formula; space group; theory; remark; result
TaW6Mo; P2/m; r²SCAN; doubtful: it includes the strain energy of another functional's geometry; enthalpy of formation 0.0 eV per atom
Fe3TeO6; R3; LDA; -; "average DOS within approximately ±0.2 eV of the Fermi level 0.681 states/eV per atom; degree of spin polarisation around EF -55.44 %; highest spin moment of any atom 3.492 μB"